Simulation summary

compound  space group  case  method  remark  result
YIn2SnSe4  P2/m  Sb substituting for Sn, 1 in 4  HSE06 hybrid DFT  -  DOS within ~0.4 eV of E_F 0.192 states/eV per atom
tetragonal Pd6AgBi  P4/mmm, #123  neutral interstitial silver (Ag_i), 32-atom cell  r2SCAN meta-GGA  -  DOS within ~0.4 eV of E_F 0.616 states/eV per atom
tetragonal VFe2Pt9  P4/mmm, #123  -  r2SCAN+rVV10  -  DOS within ~0.4 eV of E_F 0.782 states/eV per atom; spin polarization ratio near the Fermi energy -5.66 %; largest atomic spin magnetic moment 3.636 μB
trigonal MgY2Zn3  P-3m1, #164  -  DFT-LDA  -  DOS within ~0.4 eV of E_F 0.530 states/eV per atom
triclinic Ti2HfSnS8  P-1, #2  -  BEEF-vdW  -  DOS within ~0.4 eV of E_F 0.160 states/eV per atom
rhombohedral Cu2Cr3SbSe8  R-3m, #166  neutral selenium vacancy (V_Se) (next to 3 Cr and 1 Cu), 28-atom cell  DFT (PBEsol)  -  DOS within ~0.4 eV of E_F 0.260 states/eV per atom; spin polarization ratio near the Fermi energy 44.51 %; M_tot per cell 16.68 μB; largest atomic spin magnetic moment 2.869 μB
triclinic Sn2TiTe3Se3  P1, #1  -  DFT-LDA  -  DOS within ~0.4 eV of E_F 0.619 states/eV per atom
LiBa2Fe2N3  C2/c  C substituting for N (6-fold site), 1 in 12  r2SCAN meta-GGA  -  DOS within ~0.4 eV of E_F 0.177 states/eV per atom; M_tot per cell 0.027 μB; largest atomic spin magnetic moment 2.487 μB
Hg2NbF6  P-31m  neutral F vacancy, 27-atom cell  DFT (PBEsol)  -  DOS within ~0.4 eV of E_F 0.048 states/eV per atom
monoclinic TiMn12  C2/m, #12  -  HSE06 hybrid DFT  -  DOS within ~0.4 eV of E_F 0.772 states/eV per atom
YCu6Ge2  P4/mmm  neutral H interstitial, 36-atom cell  r2SCAN meta-GGA  -  DOS within ~0.4 eV of E_F 0.287 states/eV per atom
L21 HfCo2Al  -  neutral cobalt on the aluminum site (Co_Al), 32-atom cell  r2SCAN meta-GGA  -  DOS within ~0.4 eV of E_F 0.459 states/eV per atom; spin polarization ratio near the Fermi energy 34.73 %; largest atomic spin magnetic moment 2.010 μB
Ru2Cl5Br  Amm2  Te substituting for Cl (site 1 of 3), 1 in 20  HSE06+D3(BJ)  -  DOS within ~0.4 eV of E_F 0.211 states/eV per atom
hexagonal Ti2AlN  P6_3/mmc, #194  molybdenum-for-aluminum substitution (Mo_Al), 1 in 8  HSE12  -  DOS within ~0.4 eV of E_F 0.267 states/eV per atom
Hf4S2Se5Te  P3m1  neutral Se-on-S antisite (site 2 of 2), 48-atom cell  rVV10  -  DOS within ~0.4 eV of E_F 0.170 states/eV per atom
monoclinic La4SbP2Se  P2/m, #10  neutral interstitial phosphorus (P_i), 32-atom cell  r2SCAN+D4  -  DOS within ~0.4 eV of E_F 0.322 states/eV per atom
TaNb3C2N2  P-6m2  neutral C interstitial, 32-atom cell  BEEF-vdW  -  DOS within ~0.4 eV of E_F 0.319 states/eV per atom
tetragonal CaAuAl  P4/nmm, #129  indium-for-aluminum substitution (In_Al), 1 in 8  v2-sregTM  -  DOS within ~0.4 eV of E_F 0.454 states/eV per atom
monoclinic FeCo4Ni2  Cm, #8  -  DFT-LDA  -  DOS within ~0.4 eV of E_F 1.355 states/eV per atom; spin polarization ratio near the Fermi energy -37.27 %; largest atomic spin magnetic moment 2.106 μB
cubic LaTa4O12  Im-3m, #229  -  HISS  -  DOS within ~0.4 eV of E_F 0.268 states/eV per atom
1T-TaS2  P-3m1  La substituting for Ta, 1 in 9  rVV10  -  DOS within ~0.4 eV of E_F 0.491 states/eV per atom
triclinic Ti5TaC5  P-1, #2  -  WC  -  DOS within ~0.4 eV of E_F 0.364 states/eV per atom
orthorhombic Mn5Co3  Cmmm, #65  neutral manganese vacancy (V_Mn) (site 2 of 3), 32-atom cell  DFT (PBEsol)  doubtful: the cells may be in different spin or electronic states, so their differences needn't come from the stated change  DOS within ~0.4 eV of E_F 1.067 states/eV per atom; spin polarization ratio near the Fermi energy -3.62 %; M_tot per cell 1.529 μB; largest atomic spin magnetic moment 2.086 μB
tetragonal Ti2PdZn  I4/mmm, #139  zirconium-for-titanium substitution (Zr_Ti), 1 in 18  WC  -  DOS within ~0.4 eV of E_F 1.139 states/eV per atom
orthorhombic Ba2Au4ZnGa3  C222, #21  aluminum-for-gallium substitution (Al_Ga) (4-fold site), 1 in 9  DFT (PBEsol)  -  DOS within ~0.4 eV of E_F 0.537 states/eV per atom
rhombohedral Au6Zn8Sn  R-3, #148  gallium-for-zinc substitution (Ga_Zn) (6-fold site), 1 in 16  r2SCAN meta-GGA  doubtful  DOS within ~0.4 eV of E_F 0.228 states/eV per atom
rhombohedral SrAg2Zn  R-3m, #166  neutral carbon interstitial (C_i), 32-atom cell  HSE06 hybrid DFT  -  DOS within ~0.4 eV of E_F 0.392 states/eV per atom
cubic HfFeCoGa  F-43m, #216  nickel-for-cobalt substitution (Ni_Co), 1 in 8  r2SCAN meta-GGA  -  DOS within ~0.4 eV of E_F 0.456 states/eV per atom
cubic Pt3Bi2Se2  I2_13, #199  palladium-for-platinum substitution (Pd_Pt), 1 in 12  r2SCAN meta-GGA  -  DOS within ~0.4 eV of E_F 0.249 states/eV per atom
CrAu2  I4/mmm  neutral Au vacancy, 24-atom cell  OFR2  -  DOS within ~0.4 eV of E_F 0.643 states/eV per atom; M_tot per cell 0.067 μB; largest atomic spin magnetic moment 3.713 μB
cubic RuPtAgAl  F-43m, #216  neutral aluminum on the silver site (Al_Ag), 32-atom cell  DFT (PBEsol)  -  DOS within ~0.4 eV of E_F 0.773 states/eV per atom
orthorhombic Ta5W  Cmmm, #65  neutral tungsten vacancy (V_W), 24-atom cell  DFT (PBEsol)  -  DOS within ~0.4 eV of E_F 1.145 states/eV per atom